First-principles data

1. Co in Fm-3m, B step (close-packed, with a triangular microfacet) on the (111) surface, unreconstructed, one layer high, from the vicinal (553) surface with terraces 9.2 Å wide, for the Co atom with 11 neighbours within 2.94 Å: GGA-PBEsol displacement Δz from the ideal bulk site along the outward normal of the vicinal surface 0.05 Å, mean bond strain with respect to the bulk crystal -0.3 %, centre of gravity of the occupied d states referenced to the Fermi energy -2.21 eV, local magnetic moment 1.60 μ_B